Calculated properties

Q: What does r2SCAN give for Ge2TaO6 (P-31m)?
A: The volume is 10.1 Å³/atom.

Task: estimate the r2SCAN result for MnCd (Pm-3m) (remark: the magnetic order is undecided).
Answer: net magnetic moment 2.06 μB/atom

Task: estimate the PBEsol+DMFT at 600 K with a fixed double counting, paramagnetic result for Cr3CoGa2 (P4/mmm) (double counting: fixed, bands: pbesol, kelvin: 600).
Answer: paramagnet's gap by DMFT 0.0 eV, mass enhancement by DMFT 2.18, electronic heat capacity coefficient γ by DMFT, per formula unit 34.4 mJ/(mol K²), paramagnet's largest lasting local moment along one axis by DMFT 1.24 μB and largest instantaneous local moment along one axis by DMFT 2.41 μB

Q: What does r2SCAN give for Ca3Ti3Cu5 (Pmmn) (nonmagnetic calculation)?
A: The formation energy is -0.07 eV/atom.